Simulation summary

With PBEsol ΔSCF on r²SCAN+rVV10 geometries, we obtain for a C atom (bonded to 2 H, C and Al; one of 3 alike) of intact adsorbed AlEt3 on NH/TiN(111) (1 ML, bulk-continuation N sites) (surface coverage 1.08 nm⁻²) (remark: its lab check passed, but had no case like this; an idealized termination; the hole is probably overscreened in this small cell) a C 1s core-level binding energy (CLBE, Fermi-level reference, aligned to one measured peak) of 283.84 eV.
With PBEsol ΔSCF on r²SCAN+rVV10 geometries, we obtain for a surface C atom (bonded to 3 H, and to F of the adsorbate; 2.5 Å above the adsorbate-free surface's top heavy atom) beside reacted ClF3 (split into ClF (with no bond to the surface), CH3F (with CH3 from the slab, with no bond to the surface) and F (on Si)) on Si(111)–CH3 (one Si–CH3 bond on each surface Si) (surface coverage 0.87 nm⁻²) (remark: other products may be lower) a C 1s BE (vs. E_vac of the adsorbate-free surface, one-point calibration to experiment) of 291.86 eV.
Calculations on a C atom (in C4H10AlO; bonded to 3 H and C; one of 2 alike) of the adsorbed product of the step AlMe2(OiPr) → AlMe(OiPr)* + Me* on bare W(110) (coverage 0.88 per nm²) with PBEsol ΔSCF on r²SCAN+rVV10 geometries (remark: its lab check passed, but had no case like this; the product may have lower forms) yield a C 1s core-level binding energy (CLBE, Fermi-level reference, aligned to one measured peak) of 284.93 eV.
Calculations on a C atom (in C2H6Al; bonded to 3 H and Al, and to Al of the surface) of reacted AlMe3 (split into C2H6Al (on Al and O) and CH3 (on Al)) on hydroxylated α-Al2O3(1-102) substrate with 4.1 × 10¹⁴ terminal and 4.1 × 10¹⁴ bridging OH groups per cm² (surface coverage 0.82 nm⁻²) with HSE06 ΔSCF on r²SCAN+rVV10 geometries (remark: its lab check passed, but had no case like this; other products may be lower) yield a C 1s BE (vs. E_vac of the adsorbate-free surface, one-point calibration to experiment) of 288.83 eV.
With HSE06 ΔSCF on r²SCAN+rVV10 geometries, we obtain for a C atom (bonded to 2 H, C and Zn, and to Hf of the surface) of intact adsorbed ZnEt2 on clean (001)-oriented monoclinic HfO2 surface (surface coverage 0.95 nm⁻²) (remark: its lab check passed, but had no case like this; the surface is metastable, as it has a lower form) a C 1s BE (vs. E_vac of the adsorbate-free surface, one-point calibration to experiment) of 289.40 eV.
Calculations on a C atom (bonded to 3 H and C; one of 8 alike) of intact adsorbed Ti(OiPr)4 on bare (100) face of MgO (surface coverage 0.57 nm⁻²) with PBEsol ΔSCF on r²SCAN+rVV10 geometries (remark: its lab check passed, but had no case like this) yield a C 1s BE (vs. E_vac of the adsorbate-free surface, one-point calibration to experiment) of 289.41 eV.
With PBEsol ΔSCF on r²SCAN+rVV10 geometries, we obtain for a C atom (in C7H9Ru; bonded to 2 H and 2 C) of the adsorbed product of the step Ru(EtCp)2 → Ru(EtCp)* + EtCp* on bare Ir(111) surface (surface coverage 0.98 nm⁻²) (remark: its lab check passed, but had no case like this; the product may have lower forms) a C 1s core-level binding energy (CLBE, Fermi-level reference, aligned to one measured peak) of 284.79 eV.
With r²SCAN ΔSCF on r²SCAN+rVV10 geometries, we obtain for a C atom (in CH3; bonded to 3 H, and to Pt of the surface) of the adsorbed product of the step InMe3 → InMe2* + Me* on bare Pt(111) surface (surface coverage 0.94 nm⁻²) (remark: its lab check passed, but had no case like this; the program warned about the relaxation's electronic state; the product may have lower forms) a C 1s core-level binding energy (CLBE, Fermi-level reference, aligned to one measured peak) of 283.01 eV.
With PBEsol ΔSCF on r²SCAN+rVV10 geometries, we obtain for a C atom (in C9H24HfN3; bonded to 2 H, N and C; one of 3 alike) of reacted Hf(NEtMe)4 (split into C9H24HfN3 (on Al and N) and C3H8N (on Al)) on bare (10-10) face of AlN (surface coverage 0.59 nm⁻²) (remark: its lab check passed, but had no case like this; other products may be lower) a C 1s BE (vs. E_vac of the adsorbate-free surface, one-point calibration to experiment) of 290.81 eV.
Calculations on a C atom (in CH3; bonded to 3 H, and to Zn of the surface) of the adsorbed product of the step AlMe2(OiPr) → AlMe(OiPr)* + Me* on bare wurtzite ZnO(10-10) (coverage 0.75 per nm²) with HSE06 ΔSCF on r²SCAN+rVV10 geometries (remark: its lab check passed, but had no case like this; the product may have lower forms) yield a C 1s BE (vs. E_vac of the adsorbate-free surface, one-point calibration to experiment) of 287.80 eV.
Calculations on a C atom (in a molecule with no bond to the surface; bonded to 2 O and C) of intact adsorbed CF3COOH on TMS-functionalized α-cristobalite SiO2(101) with 2.4 O-TMS and 2.4 OH per nm² (surface coverage 0.61 nm⁻²) with PBEsol ΔSCF on r²SCAN+rVV10 geometries (remark: its lab check passed, but had no case like this; one of several forms of this termination; at best metastable, as a reacted form is lower; less sure, as electrons probably drifted into a level that the hole pulls down) yield a C 1s BE (vs. E_vac of the adsorbate-free surface, one-point calibration to experiment) of 294.74 eV.
Calculations on a C atom (in C2H6In; bonded to 3 H and In; one of 2 alike) of the adsorbed product of the step O-H* + InMe3 → O-InMe2* + CH4 on hydroxylated monoclinic ZrO2(-111), with 2.3 terminal OH, 2.3 bridging OH and 2.3 H2O per nm² (coverage 0.75 per nm²) with HSE06 ΔSCF on r²SCAN+rVV10 geometries (remark: its lab check passed, but had no case like this; the product may have lower forms) yield a C 1s BE (vs. E_vac of the adsorbate-free surface, one-point calibration to experiment) of 288.80 eV.
With PBEsol ΔSCF on r²SCAN+rVV10 geometries, we obtain for a C atom (bonded to 3 H and C) of intact adsorbed BuSH on bare (100)-oriented germanium surface with asymmetric dimers in a primitive (2×2) pattern (surface coverage 0.78 nm⁻²) (remark: its lab check passed, but had no case like this) a C 1s BE (vs. E_vac of the adsorbate-free surface, one-point calibration to experiment) of 289.54 eV.
Calculations on a C atom (in C4F5; bonded to F and 2 C, and to Ga of the surface) of reacted hexafluorobutadiene (split into F (on Ga) and C4F5 (on Ga and O)) on clean β-Ga2O3(010) slab (surface coverage 0.73 nm⁻²) with r²SCAN ΔSCF on r²SCAN+rVV10 geometries (remark: its lab check passed, but had no case like this; the surface is metastable, as it has a lower form; other products may be lower) yield a C 1s BE (vs. E_vac of the adsorbate-free surface, one-point calibration to experiment) of 292.54 eV.
Calculations on a C atom (in C9H17N2Zr; bonded to 3 H and N; one of 4 alike) of reacted ZrCp(NMe2)3 (split into C9H17N2Zr (on Si and Ti) and C2H6N (on Ti)) on TiSi2(001) (Strukturbericht C54, clean surface) (surface coverage 0.64 nm⁻²) with PBEsol ΔSCF on r²SCAN+rVV10 geometries (remark: its lab check passed, but had no case like this; the thin slab distorts; the surface is metastable, as it has a lower form; other products may be lower) yield a C 1s core-level binding energy (CLBE, Fermi-level reference, aligned to one measured peak) of 285.46 eV.
With LAK ΔSCF on r²SCAN geometries, we obtain for an added C atom (bonded to 5 Mo at 1.97 to 2.18 Å; in the electrode's outer plane) at interstitial C (in the electrode's outer plane) in a stack of Mo(110)–amorphous Al2O3–Mo(110) junction with O added at an areal density of 6.2 nm⁻² (remark: atoms' shifts narrowly missed their lab check; one small model of the interface; the stack has a lower, rebuilt form; includes a wider rearrangement of the stack; the oxide's binding energies are probably too high) a C 1s XPS peak position in binding energy (EF = 0, calibrated to one measured peak) of 282.56 eV.
Calculations on a C atom (bonded to 2 H, N and C; one of 6 alike) of intact adsorbed Ta(NtBu)(NEt2)3 on clean NiSi(010) surface (indexed in Pnma with b as the shortest axis) (surface coverage 0.44 nm⁻²) with RPBE ΔSCF on r²SCAN+rVV10 geometries (remark: its lab check passed, but had no case like this; the thin slab distorts; the surface is metastable, as it has a lower form) yield a C 1s core-level binding energy (CLBE, Fermi-level reference, aligned to one measured peak) of 286.29 eV.
With r²SCAN ΔSCF on r²SCAN+rVV10 geometries, we obtain for a C atom (in C4H13N2OTi; bonded to 3 H and N; one of 4 alike) of the adsorbed product of the step O-Ti(NMe2)3* + H2O → O-Ti(NMe2)2(OH)* + HNMe2 (earlier: Ti(NMe2)4 binds at O-H and loses NMe2 as HNMe2) on amorphous InGaZnO4 with 6.9 OH groups/nm² (surface coverage 0.86 nm⁻²) (remark: its lab check passed, but had no case like this; one small patch, and a learned potential made the glass; the surface is metastable, as it has a lower form; the product may have lower forms) a C 1s BE (vs. E_vac of the adsorbate-free surface, one-point calibration to experiment) of 290.48 eV.
With r²SCAN ΔSCF on r²SCAN+rVV10 geometries, we obtain for a C atom (bonded to 3 H and C; C-C 1.51 Å) of intact adsorbed Ru(EtCp)2 on bare Mo(110) surface (surface coverage 0.89 nm⁻²) (remark: its lab check passed, but had no case like this; partly dissociated, with a bond stretched by over 18%) a C 1s core-level binding energy (CLBE, Fermi-level reference, aligned to one measured peak) of 284.85 eV.
With PBEsol ΔSCF on r²SCAN+rVV10 geometries, we obtain for a C atom (in C7H12HfNO; bonded to H, 2 C and Hf; one of 5 alike) of the adsorbed product of the step O-Hf(C5H5)(NMe2)2* + H2O → O-Hf(C5H5)(NMe2)(OH)* + HNMe2 (earlier: HfCp(NMe2)3 binds at O-H and loses NMe2 as HNMe2) on amorphous Ta2O5 with 4.7 OH groups/nm² (surface coverage 0.79 nm⁻²) (remark: its lab check passed, but had no case like this; one small patch, and a learned potential made the glass; the surface is metastable, as it has a lower form; the product may have lower forms) a C 1s BE (vs. E_vac of the adsorbate-free surface, one-point calibration to experiment) of 289.48 eV.
Calculations on a C atom (in C5H5Co; bonded to H, 2 C and Co; one of 5 alike) of the adsorbed product of the step Co(C5H5)(CO)* → Co(C5H5)* + CO* (earlier: CoCp(CO)2 dissociates at its bond to CO) on bare Al(111) (coverage 0.91 per nm²) with r²SCAN ΔSCF on r²SCAN+rVV10 geometries (remark: its lab check passed, but had no case like this; the product may have lower forms) yield a C 1s core-level binding energy (CLBE, Fermi-level reference, aligned to one measured peak) of 284.53 eV.
With HSE06 ΔSCF on r²SCAN+rVV10 geometries, we obtain for a C atom (bonded to 3 H and N; one of 4 alike) of intact adsorbed SiMe2(NMe2)2 on clean hexagonal La2O3(0001) (surface coverage 0.83 nm⁻²) (remark: its lab check passed, but had no case like this; a little less sure, as it converged slowly) a C 1s BE (vs. E_vac of the adsorbate-free surface, one-point calibration to experiment) of 289.77 eV.
Calculations on a C atom (bonded to 3 H and C; one of 2 alike) of intact adsorbed Ru(EtCp)2 on bare cubic TaN(100), distorted (coverage 0.65 per nm²) with PBEsol ΔSCF on r²SCAN+rVV10 geometries (remark: its lab check passed, but had no case like this; the thin slab distorts; the surface is metastable, as it has a lower form; a lower magnetic state wasn't used; partly dissociated, with a bond stretched by over 18%; the slab is probably too thin, so it may be 0.4 eV off; a bond of the surface opens; the hole is probably overscreened in this small cell; a charge-transfer final state, so the main line may lie higher) yield a C 1s core-level binding energy (CLBE, Fermi-level reference, aligned to one measured peak) of 285.81 eV.
Calculations on a C atom (bonded to 3 H and C) of intact adsorbed HNEtMe on bare Ru(0001) surface (surface coverage 0.99 nm⁻²) with PBEsol ΔSCF on r²SCAN+rVV10 geometries (remark: its lab check passed, but had no case like this) yield a C 1s core-level binding energy (CLBE, Fermi-level reference, aligned to one measured peak) of 284.57 eV.
With HSE06 ΔSCF on r²SCAN+rVV10 geometries, we obtain for a C atom (in C2H6N; bonded to 3 H and N; one of 2 alike) of the adsorbed product of the step Ti(NMe2)4 → Ti(NMe2)3* + NMe2* on bare (110) face of InP (surface coverage 0.68 nm⁻²) (remark: its lab check passed, but had no case like this; the product may have lower forms) a C 1s BE (vs. E_vac of the adsorbate-free surface, one-point calibration to experiment) of 289.66 eV.
With PBEsol ΔSCF on r²SCAN+rVV10 geometries, we obtain for a C atom (bonded to 3 H and Si; one of 3 alike) of intact adsorbed SiMe3(OH) on bare Rh(111) surface (surface coverage 1.01 nm⁻²) (remark: its lab check passed, but had no case like this) a C 1s core-level binding energy (CLBE, Fermi-level reference, aligned to one measured peak) of 283.81 eV.
Calculations on a C atom (in CH3; bonded to 3 H, and to In of the surface) of the adsorbed product of the step InMe3 → InMe2* + Me* on bare (110) face of InAs (surface coverage 0.64 nm⁻²) with PBEsol ΔSCF on r²SCAN+rVV10 geometries (remark: its lab check passed, but had no case like this; the product may have lower forms) yield a C 1s BE (vs. E_vac of the adsorbate-free surface, one-point calibration to experiment) of 287.87 eV.
With PBEsol ΔSCF on r²SCAN+rVV10 geometries, we obtain for a C atom (bonded to 2 H and 2 C; one of 2 alike) of intact adsorbed BuOH on bare Co(0001) surface (surface coverage 1.19 nm⁻²) (remark: its lab check passed, but had no case like this; the hole is probably overscreened in this small cell) a C 1s core-level binding energy (CLBE, Fermi-level reference, aligned to one measured peak) of 284.90 eV.
With r²SCAN ΔSCF on r²SCAN+rVV10 geometries, we obtain for a C atom (in CO; bonded to O, and to 3 Pd of the surface) of the adsorbed product of the step CoCp(CO)2 → Co(C5H5)(CO)* + CO* on bare Pd(111) surface (surface coverage 0.95 nm⁻²) (remark: its lab check passed, but had no case like this; may be in another magnetic state; the product may have lower forms) a C 1s core-level binding energy (CLBE, Fermi-level reference, aligned to one measured peak) of 285.58 eV.
Calculations on an added C atom (bonded to 2 O at 1.27 to 1.30 Å and 1 N at 1.32 Å; 1.3 Å outside the electrode's outer plane) at interstitial C (1.3 Å outside the electrode's outer plane) in a stack of MIM structure with a monoclinic ZrO2(010) dielectric, TiN(001) electrodes and 5.5 × 10¹⁴ cm⁻² of excess O with PBEsol ΔSCF on r²SCAN geometries (remark: atoms' shifts narrowly missed their lab check; one small model of the interface; the oxide's binding energies are probably too high) yield a C 1s XPS peak position in binding energy (EF = 0, calibrated to one measured peak) of 288.09 eV.
With RPBE ΔSCF on r²SCAN+rVV10 geometries, we obtain for a C atom (in C6H5CoO; bonded to O and Co, and to 3 Ti of the surface) of the adsorbed product of the step CoCp(CO)2 → Co(C5H5)(CO)* + CO* on bare Ti(0001) surface (surface coverage 0.84 nm⁻²) (remark: its lab check passed, but had no case like this; the product may have lower forms) a C 1s core-level binding energy (CLBE, Fermi-level reference, aligned to one measured peak) of 284.03 eV.
Calculations on a C atom (in C4H10AlO; bonded to 3 H and C; one of 2 alike) of reacted AlMe2(OiPr) (split into C4H10AlO (on Ga and N) and CH3 (on Ga)) on bare GaN(10-10) (coverage 1.01 per nm²) with r²SCAN ΔSCF on r²SCAN+rVV10 geometries (remark: its lab check passed, but had no case like this; other products may be lower) yield a C 1s BE (vs. E_vac of the adsorbate-free surface, one-point calibration to experiment) of 289.72 eV.